Computed values

crystal & space group & case & theory & WF [eV] \\
\hline
CoPtCu2 & I4/mmm & (100) surface, 3.6 Å film & AM05 & 4.70 \\